{"compound": "fcc thorium", "method": "DFT-LDA", "density of states within about 0.4 eV of the Fermi energy [states/eV per atom]": 1.411}
{"compound": "nonacobalt octasulfide", "space_group": "I4/mmm, #139", "system": "P(S) defect (5-fold site), on 1 of 16 sublattice sites", "method": "GGA-PBEsol", "density of states within about 0.4 eV of the Fermi energy [states/eV per atom]": 0.410}